Calculated properties

substitutional tin (Sn_In) near the interface in an amorphous HfO<sub>2</sub>-on-In<sub>3</sub>GaZn<sub>2</sub>O<sub>8</sub> stack, both layers amorphous, 6.6 Å into the amorphous In3GaZn2O8 from interface 1; TASK (remark: one site in one model; shallow levels aren't counted); lowest-formation-energy charge state across the whole amorphous In<sub>3</sub>GaZn<sub>2</sub>O<sub>8</sub> band gap: 1 e